According to PET-MAD-S 1.6 (machine-learned potential), ordered Sn₀.₇₅Ge₀.₂₅ (P-4m2) has an alloy formation energy referenced to the Fd-3m phases of germanium and tin of 33.76 meV/atom.